Simulation summary

| crystal | theory | calculated E_g [eV] |
|---|---|---|
| CsGaSe₂-mC64 | hybrid DFT (HSE06) | 3.0 |